monoclinic Ga₂SSeTe (Cc, #9), (010) facet, 6.9 Å slab by r2SCAN meta-GGA -> mean distance to the nearest neighbour 2.341 Å, distance between the film's outermost nuclei 6.929 Å, shortest distance between two atoms 2.096 Å
Ta2RuPt (I4/mmm), (100) surface, 6.1 Å film by r2SCAN meta-GGA -> mean distance to the nearest neighbour 2.739 Å, distance between the film's outermost nuclei 3.963 Å, shortest distance between two atoms 2.719 Å
tetragonal Nb₅Ga₃ (I4/mcm, #140), (101) facet, 6.8 Å slab by r2SCAN meta-GGA -> mean distance to the nearest neighbour 2.665 Å, distance between the film's outermost nuclei 5.600 Å, shortest distance between two atoms 2.545 Å
tetragonal Ti₂TaGe (P4/mmm, #123), (110) facet, 7.0 Å slab by r2SCAN meta-GGA -> mean distance to the nearest neighbour 2.716 Å, distance between the film's outermost nuclei 5.247 Å, shortest distance between two atoms 2.680 Å
orthorhombic La₃Mn₂N₅ (Immm, #71), (010) facet, 3.7 Å slab by DFT (PBEsol) (remark: not the ground state) -> mean distance to the nearest neighbour 2.011 Å, distance between the film's outermost nuclei 3.110 Å, shortest distance between two atoms 1.791 Å
orthorhombic VCr₅ (Cmmm, #65), (100) facet, 12.0 Å slab by r2SCAN meta-GGA -> mean distance to the nearest neighbour 2.420 Å, distance between the film's outermost nuclei 10.07 Å, shortest distance between two atoms 2.389 Å
ScVSb, (001) surface slab, ≈13-Å-thick layer with the outermost Sc substituted by Hf, indices in the ordered crystal's lattice basis by DFT (PBEsol) -> mean distance to the nearest neighbour 2.720 Å, height between the outermost atoms 11.19 Å, distance from a replaced site to the nearest atom of the rest of the film 2.829 Å
hexagonal Ba₂Mg₆Sn₃ (P6̄2m, #189), (101̄0) facet, 22.7 Å slab by r2SCAN meta-GGA -> mean distance to the nearest neighbour 3.036 Å, distance between the film's outermost nuclei 20.91 Å, shortest distance between two atoms 2.840 Å